First-principles data

[optB88-vdW] AlInN2 [P-4m2]: calculated electronic band gap = 1.18 eV; vs experiment: Al0.5In0.5N (alloy, wurtzite, P63mc): optical gap = 2.56 eV (film, sputtered on sapphire, degenerate n-type 10^20-10^21 cm-3, Burstein-Moss shifted)